Compound & Case & Functional & Internuclear distance R(Ru–B) of the additional bond between the two reactant fragments [Å] & Mayer bond order for the additional inter-reactant Ru-B bond & Internuclear distance R(Ru–H) of the additional bond between the two reactant fragments [Å] & Mayer bond order for the additional inter-reactant Ru-H bond & Hirshfeld charge of the first reactant fragment [e] \\
\hline
complex of RuHCl3 with BH2Cl formed when RuCl4 and BH3 exchange ligands in the gas phase & spin-zero state & ωB97X-D3(BJ) & 2.19 & 0.53 & 1.72 & 0.37 & 0.00 \\